Relaxed structures from a DFT study of Ti on Mg's site next to a vacancy of Mg in MgO (Fm-3m)

They can include metastable forms and reference structures, such as a clean host or a free molecule. Learned potentials proposed many of the starting structures, and made any amorphous part.

A periodic cell (Mg78O80Ti), relaxed in HSE06:
159
Lattice="4.2019 8.4039 -8.4039 8.4039 8.4039 4.2019 8.4039 -8.4039 4.2019" pbc="T T T"
Mg 4.2 6.321 -6.257
O 6.297 6.293 -6.311
Mg 6.296 8.402 -6.31
O 8.403 2.099 -4.206
Mg 10.51 2.1 -4.213
O 12.604 2.119 -4.188
O 2.115 4.205 -4.209
Mg 4.202 4.195 -4.169
O 6.29 4.2 -4.213
Mg 8.408 4.197 -4.203
O 10.501 4.204 -4.209
Mg 12.603 4.201 -4.197
O 4.198 6.292 -4.207
Mg 6.305 6.306 -4.197
O 8.403 6.302 -4.216
Mg 10.505 6.298 -4.202
O 6.298 8.404 -4.209
Mg 8.398 8.404 -4.204
O 10.516 8.411 -4.208
Mg 12.603 8.373 -4.193
O 8.414 10.521 -4.204
Mg 10.487 10.476 -4.204
O 12.605 10.587 -4.186
O 10.618 12.609 -4.206
O 12.604 14.552 -4.098
O 12.604 12.59 -2.186
Mg 6.305 0.008 -2.101
O 8.407 0.004 -2.103
Mg 10.509 0 -2.108
O 12.602 -0.013 -2.116
O 2.116 2.118 -2.099
Mg 4.195 2.092 -2.095
O 6.306 2.108 -2.098
Mg 8.407 2.11 -2.1
O 10.503 2.1 -2.1
Mg 12.6 2.098 -2.108
O 14.702 2.095 -2.101
O 4.208 4.202 -2.094
Mg 6.31 4.212 -2.093
O 8.402 4.188 -2.122
Mg 10.498 4.211 -2.101
O 12.599 4.2 -2.095
Mg 14.695 4.196 -2.104
O 16.796 4.186 -2.086
O 6.29 6.301 -2.119
Mg 8.404 6.309 -2.118
O 10.517 6.302 -2.119
Mg 12.593 6.3 -2.088
O 14.698 6.303 -2.102
Mg 16.78 6.311 -2.11
Mg 6.314 8.393 -2.089
O 8.406 8.416 -2.123
Mg 10.491 8.389 -2.086
O 12.603 8.414 -2.109
Mg 14.704 8.405 -2.096
O 16.788 8.417 -2.101
Mg 8.403 10.489 -2.089
O 10.511 10.513 -2.111
Mg 12.601 10.488 -2.083
O 14.698 10.517 -2.111
Mg 10.488 12.606 -2.073
Mg 14.722 12.608 -2.075
O 8.404 6.291 -0.13
Mg 18.889 6.34 -0.061
Mg 6.311 -2.098 0.002
O 8.408 -2.1 -0.002
Mg 10.502 -2.098 0.005
O 2.086 -0.014 0.002
Mg 4.203 0.003 -0.01
O 6.311 0.003 0.004
Mg 8.406 0 -0.008
O 10.505 0 0.001
Mg 12.606 0.006 0.005
Mg 2.094 2.099 -0.01
O 4.204 2.102 0.006
Mg 6.307 2.108 0.003
O 8.405 2.115 0.013
Mg 10.501 2.107 0.002
O 12.6 2.1 -0.001
Mg 14.7 2.096 0
Mg 4.199 4.21 0.002
O 6.319 4.201 0.017
O 10.487 4.2 0.015
Mg 12.602 4.21 -0.001
O 14.698 4.197 0.003
Mg 16.765 4.204 -0.005
Mg 8.404 4.271 -0.003
O 12.619 6.301 -0.009
Mg 14.699 6.306 0
O 16.796 6.29 0.015
O 10.506 8.403 0.002
Mg 12.594 8.393 0.014
O 14.705 8.408 0
Mg 16.807 8.407 -0.011
O 18.923 8.39 0.001
Mg 10.493 10.49 0.015
O 12.606 10.514 -0.008
Mg 14.708 10.502 0.005
Mg 6.368 6.309 0.065
Mg 10.44 6.308 0.065
Mg 8.404 8.334 0.07
Mg 6.306 -4.204 2.102
O 8.408 -4.193 2.098
Mg 10.508 -4.203 2.108
Mg 4.199 -2.099 2.097
O 6.306 -2.1 2.101
Mg 8.406 -2.106 2.101
O 10.504 -2.1 2.097
Mg 12.618 -2.1 2.117
O 4.2 0.001 2.098
Mg 6.296 -0.004 2.097
O 8.405 0.002 2.112
Mg 10.514 -0.005 2.101
O 12.605 0.002 2.103
Mg 4.198 2.102 2.096
O 6.306 2.107 2.112
Mg 8.404 2.054 2.083
O 10.502 2.106 2.111
Mg 12.608 2.099 2.102
O 14.708 2.098 2.1
O 12.615 4.185 2.116
Mg 14.71 4.194 2.102
O 16.822 4.202 2.082
Mg 6.282 4.262 2.065
Mg 10.524 4.261 2.065
O 6.161 6.289 2.116
O 10.645 6.289 2.116
Mg 12.631 6.312 2.094
O 14.714 6.301 2.105
Mg 16.81 6.307 2.096
O 18.91 6.293 2.094
Mg 10.44 8.341 2.097
O 12.623 8.417 2.106
O 8.404 8.534 2.113
O 8.403 4.097 2.255
Ti 8.403 4.291 4.112
Mg 10.523 6.34 4.142
Mg 8.403 8.409 4.133
O 10.503 -4.201 4.206
O 8.406 -2.103 4.2
Mg 10.503 -2.105 4.201
O 12.588 -2.103 4.192
O 10.489 0.007 4.201
Mg 12.62 -0.013 4.213
O 14.706 -0.001 4.205
Mg 10.522 2.072 4.199
O 12.594 2.115 4.201
Mg 14.724 2.086 4.212
O 16.813 2.119 4.188
O 10.388 4.205 4.198
Mg 12.651 4.203 4.198
O 14.718 4.204 4.199
Mg 16.809 4.199 4.202
O 12.617 6.29 4.218
Mg 14.772 -0.063 6.297
Mg 12.618 2.089 6.302
O 14.693 2.118 6.301
Mg 16.809 2.118 6.298
O 12.59 4.202 6.285

A periodic cell (Mg78O80Ti, charge -1, net moment 1 μB), relaxed in HSE06:
159
Lattice="4.2019 8.4039 -8.4039 8.4039 8.4039 4.2019 8.4039 -8.4039 4.2019" pbc="T T T"
Mg 4.199 6.302 -6.289
O 6.313 6.304 -6.285
Mg 6.292 8.395 -6.314
O 8.405 2.102 -4.2
Mg 10.509 2.094 -4.205
O 12.604 2.11 -4.196
Mg 4.206 4.2 -4.2
O 6.305 4.202 -4.199
Mg 8.402 4.195 -4.208
O 10.504 4.205 -4.203
Mg 12.604 4.203 -4.192
O 4.198 6.303 -4.193
Mg 6.298 6.302 -4.207
O 8.407 6.307 -4.208
Mg 10.509 6.302 -4.206
O 6.306 8.407 -4.198
Mg 8.403 8.41 -4.219
O 10.501 8.401 -4.202
Mg 12.606 8.407 -4.2
O 8.404 10.502 -4.2
Mg 10.517 10.516 -4.215
O 12.603 10.488 -4.189
O 10.503 12.605 -4.202
O 12.604 14.713 -4.068
Mg 6.31 0.006 -2.098
O 8.406 0.001 -2.105
Mg 10.512 -0.008 -2.107
O 12.604 0.014 -2.083
O 2.11 2.113 -2.104
Mg 4.202 2.096 -2.094
O 6.306 2.108 -2.099
Mg 8.407 2.108 -2.093
O 10.504 2.104 -2.1
Mg 12.602 2.092 -2.105
O 14.705 2.096 -2.102
O 4.205 4.202 -2.099
Mg 6.31 4.208 -2.093
O 8.406 4.206 -2.103
Mg 10.499 4.206 -2.094
O 12.604 4.201 -2.097
Mg 14.704 4.195 -2.1
O 16.789 4.188 -2.104
O 6.297 6.308 -2.108
Mg 8.405 6.287 -2.149
O 10.514 6.307 -2.108
Mg 12.603 6.301 -2.093
O 14.7 6.303 -2.104
Mg 16.785 6.299 -2.095
O 8.405 8.412 -2.095
Mg 10.515 8.4 -2.11
O 12.603 8.404 -2.093
Mg 14.703 8.411 -2.1
O 16.789 8.419 -2.103
Mg 8.408 10.508 -2.115
O 10.501 10.499 -2.095
Mg 12.607 10.517 -2.111
O 14.705 10.509 -2.101
Mg 10.517 12.616 -2.113
O 12.603 12.593 -2.081
Mg 14.694 12.616 -2.112
Mg 18.973 6.301 -0.065
O 8.404 6.387 -0.139
Mg 6.304 -2.1 0.001
O 8.401 -2.102 0.002
Mg 10.503 -2.099 -0.001
O 2.097 0.002 -0.005
Mg 4.199 -0.007 -0.005
O 6.307 -0.001 0
Mg 8.406 0.002 -0.006
O 10.505 -0.001 0.004
Mg 12.602 0.006 0
Mg 2.096 2.093 -0.004
O 4.203 2.102 -0.001
Mg 6.312 2.108 0.01
O 8.405 2.087 -0.014
Mg 10.496 2.108 0.009
O 12.605 2.105 0.002
Mg 14.705 2.101 -0.004
Mg 4.204 4.203 0.011
O 6.311 4.214 -0.002
O 10.496 4.213 -0.001
Mg 12.603 4.203 0.011
O 14.709 4.196 0.002
Mg 16.818 4.211 -0.013
O 12.625 6.305 -0.012
Mg 14.71 6.301 0.002
O 16.791 6.302 0.012
O 10.499 8.399 0.009
Mg 12.62 8.399 0.011
O 14.709 8.408 0.001
Mg 16.813 8.396 -0.004
O 18.912 8.406 -0.004
Mg 10.523 10.514 0.007
O 12.605 10.499 0.003
Mg 14.709 10.508 0.001
Mg 8.404 4.241 0.065
Mg 6.303 6.284 0.063
Mg 10.505 6.283 0.064
Ti 8.404 8.318 0.071
Mg 6.293 -4.2 2.1
O 8.403 -4.2 2.094
Mg 10.512 -4.201 2.105
Mg 4.188 -2.101 2.087
O 6.305 -2.102 2.103
Mg 8.403 -2.099 2.1
O 10.501 -2.103 2.098
Mg 12.61 -2.102 2.106
O 4.198 0 2.098
Mg 6.299 0.002 2.097
O 8.403 -0.009 2.101
Mg 10.506 0.002 2.101
O 12.61 0 2.106
Mg 14.697 -0.005 2.093
Mg 4.209 2.109 2.096
O 6.289 2.084 2.099
Mg 8.403 2.087 2.102
O 10.517 2.085 2.101
Mg 12.594 2.111 2.102
O 14.712 2.091 2.108
O 8.403 4.071 2.092
O 12.626 4.188 2.102
Mg 14.709 4.197 2.099
O 16.809 4.191 2.106
Mg 6.367 4.267 2.104
Mg 10.439 4.267 2.105
O 6.161 6.309 2.094
O 10.647 6.308 2.095
Mg 12.629 6.299 2.11
O 14.715 6.301 2.105
Mg 16.819 6.304 2.089
O 18.893 6.302 2.119
Mg 10.482 8.342 2.121
O 12.626 8.419 2.101
O 8.403 8.547 2.063
Mg 8.403 4.271 4.133
Mg 10.437 6.301 4.137
O 10.499 -4.202 4.201
O 8.404 -2.102 4.2
Mg 10.501 -2.102 4.201
O 12.587 -2.099 4.186
O 10.499 -0.002 4.203
Mg 12.59 -0.004 4.212
O 14.713 -0.004 4.211
O 16.808 2.05 4.192
Mg 10.491 2.113 4.192
O 12.606 2.098 4.202
Mg 14.687 2.11 4.209
O 10.503 4.203 4.2
Mg 12.592 4.213 4.192
O 14.718 4.195 4.202
Mg 16.81 4.212 4.196
O 18.901 4.195 4.206
O 12.625 6.302 4.215
Mg 8.402 8.338 4.157
Mg 14.729 -0.062 6.323
Mg 12.605 2.098 6.303
O 14.697 2.113 6.299
Mg 16.807 2.138 6.329
O 12.603 4.202 6.301

A periodic cell (Mg78O80Ti, charge -2, net moment 2 μB), relaxed in HSE06:
159
Lattice="4.2019 8.4039 -8.4039 8.4039 8.4039 4.2019 8.4039 -8.4039 4.2019" pbc="T T T"
Mg 4.199 8.336 -8.336
O 6.443 6.301 -6.301
Mg 6.234 8.336 -6.302
Mg 8.397 10.496 -6.303
Mg 4.198 4.264 -4.253
Mg 6.232 6.301 -4.269
O 10.505 12.607 -4.297
O 8.403 2.101 -4.202
Mg 10.512 2.093 -4.194
O 6.305 4.2 -4.197
Mg 8.394 4.21 -4.21
O 10.504 4.205 -4.2
O 8.421 6.303 -4.187
Mg 10.503 6.303 -4.202
O 12.6 6.305 -4.197
O 6.301 8.404 -4.202
Mg 8.394 8.395 -4.215
O 10.507 8.401 -4.204
O 8.404 10.506 -4.203
Mg 10.513 10.519 -4.206
Mg 12.603 12.668 -4.15
O 4.197 6.301 -4.061
Mg 6.295 0.008 -2.101
O 8.379 0.018 -2.103
Mg 10.567 -0.048 -2.101
O 12.603 0.141 -2.1
O 2.099 2.093 -2.089
Mg 4.195 2.109 -2.103
O 6.299 2.104 -2.101
Mg 8.407 2.095 -2.105
O 10.489 2.12 -2.102
Mg 12.605 2.117 -2.101
O 14.719 2.119 -2.1
O 4.206 4.188 -2.07
Mg 6.291 4.211 -2.109
O 8.4 4.202 -2.102
Mg 10.497 4.201 -2.103
O 12.604 4.212 -2.101
Mg 14.711 4.201 -2.101
O 6.312 6.304 -2.083
Mg 8.388 6.303 -2.112
O 10.506 6.304 -2.098
Mg 12.605 6.303 -2.101
O 14.703 6.304 -2.104
O 8.397 8.403 -2.103
Mg 10.497 8.399 -2.104
O 12.606 8.393 -2.101
Mg 14.715 8.403 -2.098
Mg 8.396 10.5 -2.106
O 10.489 10.462 -2.102
Mg 12.621 10.475 -2.101
O 14.724 10.482 -2.1
Mg 16.803 10.511 -2.097
O 12.645 12.456 -2.101
Ti 10.564 12.666 -2.101
Mg 14.657 12.669 -2.1
Mg 10.566 -2.103 -0.053
Mg 12.602 -0.067 -0.067
Mg 6.301 -2.102 0.001
O 8.385 -2.102 0.011
O 2.098 -0.004 0.003
Mg 4.189 -0.01 0.012
O 6.302 0 -0.002
Mg 8.414 -0.007 -0.01
O 10.502 0.004 0.004
Mg 2.089 2.087 0.012
O 4.2 2.095 0.002
Mg 6.302 2.098 -0.003
O 8.404 2.097 -0.004
Mg 10.513 2.093 -0.008
O 12.604 2.121 0.013
Mg 14.696 2.092 -0.012
Mg 4.201 4.196 0.003
O 6.304 4.199 -0.004
Mg 8.406 4.197 -0.006
O 10.507 4.205 -0.006
Mg 12.603 4.201 0.004
O 14.702 4.205 -0.004
Mg 16.821 4.21 -0.003
Mg 6.302 6.307 -0.004
O 8.407 6.305 -0.01
Mg 10.504 6.303 0.001
O 12.607 6.303 -0.003
Mg 14.705 6.302 -0.003
O 16.789 6.303 -0.016
Mg 8.403 8.41 -0.002
O 10.504 8.401 -0.001
Mg 12.601 8.404 0.008
O 14.702 8.401 0
Mg 16.817 8.398 0.008
O 18.906 8.408 -0.004
Mg 10.513 10.519 0.004
O 12.603 10.486 0.014
Mg 14.698 10.515 -0.007
O 10.505 -4.201 0.095
Mg 18.971 6.301 0.051
Mg 6.304 -4.207 2.102
O 8.395 -4.202 2.109
Mg 10.513 -4.194 2.116
Mg 4.217 -2.1 2.103
O 6.308 -2.101 2.104
Mg 8.413 -2.101 2.091
O 10.487 -2.092 2.131
Mg 12.601 -2.101 2.119
O 4.219 0.013 2.102
Mg 6.304 0.005 2.098
O 8.403 0 2.097
Mg 10.514 -0.006 2.094
O 12.603 0.014 2.12
Mg 14.691 -0.01 2.089
O 6.304 2.096 2.089
Mg 8.406 2.109 2.103
O 10.504 2.101 2.101
Mg 12.601 2.092 2.094
O 14.703 2.097 2.099
O 4.197 4.202 2.09
Mg 6.315 4.211 2.087
O 8.413 4.188 2.069
Mg 10.495 4.21 2.108
O 12.604 4.202 2.103
Mg 14.697 4.196 2.1
O 16.763 4.188 2.099
O 6.291 6.311 2.07
Mg 8.404 6.302 2.082
O 10.519 6.303 2.082
Mg 12.593 6.304 2.114
O 14.697 6.304 2.097
Mg 16.776 6.319 2.099
O 18.758 6.344 2.1
O 8.404 8.418 2.081
Mg 10.492 8.395 2.113
O 12.603 8.403 2.105
O 8.401 6.3 4.06
O 8.401 -6.284 4.191
Mg 8.401 -4.203 4.199
O 10.501 -4.199 4.208
Mg 10.503 -2.097 4.204
O 12.601 -2.098 4.208
Mg 8.404 0.001 4.194
O 10.503 0.001 4.207
Mg 12.606 0.007 4.204
O 14.707 0.008 4.198
O 8.403 2.083 4.188
Mg 10.497 2.111 4.209
O 12.605 2.105 4.203
Mg 14.706 2.103 4.202
O 16.808 2.106 4.2
O 10.507 4.2 4.198
Mg 12.595 4.21 4.212
O 14.705 4.199 4.203
Mg 16.822 4.211 4.203
O 12.623 6.302 4.191
Mg 10.435 6.3 4.27
Mg 12.619 -2.101 6.309
O 12.609 0 6.303
Mg 14.718 -0.007 6.31
O 14.707 2.098 6.302
Mg 16.811 2.093 6.313
O 12.624 4.187 6.305

A periodic cell (Mg78O80Ti), relaxed in DD-r2SCAN (33.3% exact exchange):
159
Lattice="4.1658 8.3316 -8.3316 8.3316 8.3316 4.1658 8.3316 -8.3316 4.1658" pbc="T T T"
O 6.243 6.24 -6.257
Mg 6.241 8.331 -6.256
Mg 4.163 6.271 -6.203
O 8.329 2.082 -4.17
Mg 10.419 2.082 -4.177
O 12.495 2.101 -4.153
O 2.096 4.17 -4.173
O 6.236 4.165 -4.177
Mg 8.335 4.162 -4.166
O 10.411 4.169 -4.173
Mg 12.494 4.166 -4.162
O 4.162 6.239 -4.17
O 8.33 6.249 -4.18
Mg 10.414 6.245 -4.166
Mg 6.251 6.253 -4.161
O 6.244 8.333 -4.173
Mg 8.325 8.332 -4.168
O 10.425 8.339 -4.172
Mg 12.494 8.304 -4.158
O 8.341 10.431 -4.168
Mg 10.394 10.386 -4.168
O 12.496 10.498 -4.151
O 10.523 12.501 -4.17
Mg 4.165 4.16 -4.134
O 12.495 14.435 -4.062
O 12.495 12.483 -2.168
Mg 6.25 0.009 -2.084
O 8.334 0.004 -2.085
Mg 10.417 0.002 -2.09
O 12.494 -0.011 -2.096
O 2.097 2.1 -2.081
Mg 4.158 2.075 -2.077
O 6.251 2.09 -2.081
Mg 8.334 2.093 -2.082
O 10.412 2.083 -2.083
Mg 12.492 2.081 -2.091
O 14.576 2.078 -2.083
O 4.171 4.167 -2.077
Mg 6.255 4.177 -2.075
O 8.329 4.154 -2.103
Mg 10.407 4.176 -2.082
O 12.491 4.165 -2.078
Mg 14.568 4.161 -2.086
O 16.651 4.152 -2.069
O 6.236 6.248 -2.1
O 10.425 6.249 -2.1
Mg 12.484 6.246 -2.071
O 14.571 6.25 -2.084
Mg 8.332 6.255 -2.1
Mg 16.635 6.258 -2.092
Mg 6.259 8.322 -2.072
O 8.333 8.344 -2.104
Mg 10.4 8.318 -2.069
O 12.495 8.343 -2.092
Mg 14.577 8.333 -2.078
O 16.643 8.345 -2.083
Mg 8.329 10.4 -2.071
O 10.42 10.424 -2.093
Mg 12.492 10.397 -2.064
O 14.571 10.428 -2.094
Mg 10.395 12.499 -2.054
Mg 14.597 12.501 -2.057
O 8.331 6.239 -0.128
Mg 18.726 6.289 -0.06
Mg 6.255 -2.08 0.001
O 8.335 -2.081 -0.002
Mg 10.41 -2.079 0.005
O 2.069 -0.011 0.002
Mg 4.166 0.004 -0.011
O 6.255 0.004 0.004
Mg 8.333 0.001 -0.008
O 10.414 0.001 0
Mg 12.497 0.008 0.005
Mg 2.075 2.082 -0.01
O 4.167 2.085 0.005
Mg 6.251 2.091 0.002
O 8.332 2.097 0.012
Mg 10.41 2.09 0
O 12.491 2.083 -0.001
Mg 14.573 2.079 0
Mg 4.163 4.175 0.001
O 6.262 4.165 0.014
Mg 8.331 4.235 0.002
O 10.398 4.164 0.013
Mg 12.493 4.175 -0.001
O 14.572 4.162 0.002
Mg 16.623 4.169 -0.006
O 12.509 6.248 -0.009
O 16.651 6.238 0.014
Mg 14.573 6.253 -0.001
O 10.416 8.333 0
Mg 12.485 8.322 0.013
O 14.578 8.337 -0.001
Mg 16.662 8.336 -0.011
O 18.758 8.321 0.001
Mg 10.402 10.4 0.015
O 12.497 10.425 -0.008
Mg 14.581 10.412 0.005
Mg 6.312 6.256 0.063
Mg 10.35 6.255 0.063
Mg 8.331 8.264 0.068
Mg 6.228 4.226 2.045
Mg 10.432 4.225 2.045
Mg 6.251 -4.167 2.083
O 8.335 -4.156 2.08
Mg 10.417 -4.166 2.089
Mg 4.163 -2.079 2.079
O 6.251 -2.081 2.082
Mg 8.333 -2.087 2.083
O 10.413 -2.081 2.079
Mg 12.509 -2.081 2.098
O 4.163 0.002 2.08
Mg 6.241 -0.003 2.078
O 8.332 0.002 2.093
Mg 10.423 -0.004 2.082
O 12.495 0.003 2.084
Mg 8.331 2.037 2.062
Mg 4.161 2.085 2.077
O 6.251 2.089 2.093
O 10.411 2.089 2.093
Mg 12.5 2.082 2.083
O 14.581 2.081 2.082
O 12.506 4.151 2.096
Mg 14.583 4.16 2.083
O 16.676 4.167 2.065
O 6.109 6.236 2.097
O 10.551 6.236 2.098
O 14.587 6.248 2.087
O 18.747 6.24 2.076
Mg 12.522 6.259 2.076
Mg 16.664 6.254 2.078
Mg 10.351 8.271 2.078
O 12.513 8.345 2.087
O 8.331 8.46 2.094
O 8.33 4.061 2.229
Ti 8.33 4.253 4.078
Mg 10.432 6.288 4.106
Mg 8.33 8.332 4.097
O 10.412 -4.163 4.169
O 8.333 -2.084 4.163
Mg 10.412 -2.086 4.165
O 12.48 -2.083 4.156
O 10.399 0.008 4.165
Mg 12.511 -0.012 4.176
O 14.579 0.001 4.167
Mg 10.434 2.055 4.162
O 12.486 2.097 4.164
Mg 14.596 2.07 4.175
O 16.667 2.101 4.152
O 10.303 4.17 4.161
Mg 12.538 4.168 4.161
O 14.59 4.169 4.163
Mg 16.663 4.164 4.166
O 12.508 6.238 4.181
Mg 14.644 -0.061 6.242
Mg 12.509 2.072 6.248
O 14.566 2.1 6.247
Mg 16.664 2.1 6.244
O 12.483 4.167 6.231

A periodic cell (Mg78O80Ti, charge -1, net moment 1 μB), relaxed in DD-r2SCAN (33.3% exact exchange):
159
Lattice="4.1658 8.3316 -8.3316 8.3316 8.3316 4.1658 8.3316 -8.3316 4.1658" pbc="T T T"
Mg 6.238 8.322 -6.258
Mg 4.163 6.247 -6.233
O 6.258 6.249 -6.231
O 8.332 2.083 -4.163
Mg 10.418 2.075 -4.167
O 12.496 2.093 -4.157
Mg 4.17 4.163 -4.163
O 6.25 4.165 -4.162
Mg 8.33 4.158 -4.171
O 10.414 4.168 -4.166
Mg 12.495 4.166 -4.155
O 4.162 6.248 -4.156
Mg 6.244 6.247 -4.17
Mg 10.418 6.247 -4.169
O 8.334 6.251 -4.171
O 6.251 8.333 -4.161
Mg 8.331 8.336 -4.182
O 10.411 8.328 -4.164
Mg 12.498 8.333 -4.163
O 8.332 10.411 -4.163
Mg 10.426 10.426 -4.178
O 12.495 10.397 -4.152
O 10.412 12.495 -4.164
O 12.495 14.585 -4.032
Mg 6.255 0.005 -2.079
O 8.333 0 -2.085
Mg 10.422 -0.008 -2.088
O 12.495 0.013 -2.064
O 2.091 2.094 -2.085
Mg 4.166 2.078 -2.075
O 6.251 2.088 -2.08
Mg 8.335 2.089 -2.074
O 10.413 2.085 -2.081
Mg 12.493 2.074 -2.086
O 14.578 2.078 -2.082
O 4.168 4.165 -2.08
Mg 6.255 4.17 -2.074
O 8.333 4.167 -2.085
Mg 10.409 4.168 -2.075
O 12.495 4.164 -2.078
Mg 14.578 4.158 -2.08
O 16.645 4.152 -2.084
Mg 8.332 6.23 -2.13
Mg 12.494 6.246 -2.074
O 14.573 6.248 -2.084
Mg 16.64 6.244 -2.076
O 6.242 6.253 -2.089
O 10.423 6.252 -2.089
O 8.333 8.339 -2.077
Mg 10.426 8.327 -2.092
O 12.495 8.331 -2.075
Mg 14.577 8.337 -2.08
O 16.644 8.346 -2.083
Mg 8.335 10.419 -2.098
O 10.411 10.408 -2.076
Mg 12.499 10.426 -2.092
O 14.578 10.418 -2.081
Mg 16.661 10.411 -2.082
Mg 10.427 12.507 -2.094
O 12.494 12.484 -2.062
Mg 14.568 12.507 -2.093
Mg 18.809 6.246 -0.063
O 8.332 6.322 -0.137
Mg 6.25 -2.082 0.002
O 8.329 -2.085 0.003
Mg 10.412 -2.082 0
O 2.08 0.002 -0.002
Mg 4.163 -0.008 -0.003
O 6.252 -0.002 0.001
Mg 8.333 0.001 -0.004
O 10.414 -0.002 0.005
Mg 12.492 0.005 0.001
Mg 2.078 2.074 -0.002
O 4.166 2.083 0
Mg 6.257 2.09 0.011
O 8.332 2.068 -0.012
Mg 10.405 2.089 0.01
O 12.496 2.085 0.004
Mg 14.578 2.083 -0.003
Mg 4.167 4.166 0.012
O 6.255 4.175 -0.001
O 10.408 4.174 0
Mg 12.494 4.166 0.012
O 14.582 4.16 0.003
Mg 16.674 4.174 -0.012
O 12.516 6.249 -0.01
Mg 14.583 6.246 0.003
O 16.647 6.247 0.013
O 10.411 8.327 0.009
Mg 12.51 8.326 0.012
O 14.582 8.334 0.002
Mg 16.668 8.323 -0.002
O 18.748 8.334 -0.001
Mg 10.435 10.424 0.008
O 12.497 10.409 0.003
Mg 14.582 10.416 0.002
Mg 8.331 4.206 0.066
Mg 6.249 6.226 0.062
Mg 10.414 6.226 0.063
Ti 8.331 8.248 0.069
Mg 6.239 -4.165 2.084
O 8.33 -4.164 2.078
Mg 10.422 -4.165 2.088
Mg 4.152 -2.084 2.071
O 6.25 -2.085 2.086
Mg 8.331 -2.082 2.083
O 10.41 -2.085 2.082
Mg 12.501 -2.085 2.089
O 4.162 -0.001 2.082
Mg 6.245 0.001 2.08
O 8.33 -0.01 2.084
Mg 10.415 0.001 2.084
O 12.5 -0.001 2.089
Mg 14.568 -0.006 2.075
Mg 4.172 2.09 2.08
O 6.235 2.066 2.083
Mg 8.331 2.068 2.085
O 10.425 2.067 2.084
Mg 12.485 2.092 2.085
O 14.585 2.073 2.091
O 8.33 4.036 2.076
Mg 6.312 4.229 2.087
Mg 10.349 4.229 2.088
O 12.516 4.152 2.085
Mg 14.582 4.161 2.082
O 16.664 4.155 2.089
Mg 12.52 6.245 2.092
O 14.589 6.246 2.088
Mg 16.674 6.249 2.073
O 18.731 6.247 2.102
O 6.109 6.254 2.076
O 10.553 6.254 2.077
Mg 10.392 8.27 2.107
O 12.516 8.345 2.084
O 8.331 8.473 2.055
Mg 8.33 4.233 4.099
Mg 10.347 6.246 4.103
Mg 8.33 8.266 4.122
O 10.409 -4.166 4.166
O 8.332 -2.085 4.166
Mg 10.411 -2.085 4.166
O 12.478 -2.082 4.152
O 10.408 -0.003 4.167
Mg 12.482 -0.005 4.177
O 14.583 -0.004 4.175
O 16.663 2.034 4.158
Mg 10.401 2.095 4.157
O 12.496 2.079 4.167
Mg 14.559 2.092 4.175
O 10.413 4.166 4.166
Mg 12.483 4.176 4.157
O 14.59 4.158 4.167
Mg 16.665 4.175 4.161
O 18.739 4.159 4.171
O 12.516 6.247 4.18
O 14.57 2.094 6.246
O 12.494 4.164 6.248
Mg 14.601 -0.061 6.273
Mg 16.662 2.12 6.278
